Simulation summary

* MnSnGeCl6 (space group P-31c): HSE06 theoretical minimum direct band gap 3.29 eV, theoretical SOC-corrected band gap 3.12 eV
* K3Ce3MgSe8 (space group R-3m): HSE06 theoretical minimum direct band gap 1.37 eV
* MgCo3(P2O7)2 (space group P21/c): HSE06 theoretical minimum direct band gap 4.36 eV
* RaThBi2 (space group R-3m): HSE06 theoretical minimum direct band gap 0.82 eV, theoretical SOC-corrected band gap 0.00 eV
* MgTi8O16 (space group P1): HSE06 theoretical minimum direct band gap 1.27 eV
* HfS2Cl2 (space group C2/m): HSE06 theoretical minimum direct band gap 2.55 eV, theoretical SOC-corrected band gap 2.55 eV, theoretical minimum direct band gap with spin-orbit coupling 2.55 eV
* KCdGeP2 (space group P-1): HSE06 theoretical minimum direct band gap 1.78 eV, theoretical SOC-corrected band gap 1.61 eV
* C4H12F6N2Si (space group C2/c): HSE06 theoretical minimum direct band gap 9.26 eV, theoretical SOC-corrected band gap 9.25 eV
* Ba3PbTa2O9 (space group P-3m1): HSE06 theoretical minimum direct band gap 3.78 eV, theoretical SOC-corrected band gap 3.45 eV, theoretical minimum direct band gap with spin-orbit coupling 3.64 eV
* Cs2Sr2USe6 (space group C2/m): r2SCAN+rVV10 theoretical minimum direct band gap 0.98 eV, theoretical SOC-corrected band gap 0.82 eV
* C7H5NOS (space group P-1): HSE06 theoretical minimum direct band gap 3.66 eV, theoretical SOC-corrected band gap 3.66 eV
* C5H6N2NiO6 (space group P-1): HSE06 theoretical minimum direct band gap 4.60 eV
* hexagonal antiperovskite Ba3BiN: GW (G₀W₀@r2SCAN) theoretical minimum direct band gap 1.42 eV, Z_VBM 0.74, QP renormalization factor Z_CBM 0.77, theoretical SOC-corrected band gap 1.09 eV, theoretical minimum direct band gap with spin-orbit coupling 1.09 eV
* Rb3PuF6 (space group P21/c): HSE06 theoretical minimum direct band gap 3.49 eV
* In3UI2Br6 (space group C2/m): HSE06 theoretical minimum direct band gap 0.57 eV
* CaPbMgO4 (space group Imma): HSE06 theoretical minimum direct band gap 2.60 eV, theoretical SOC-corrected band gap 2.60 eV, theoretical minimum direct band gap with spin-orbit coupling 2.60 eV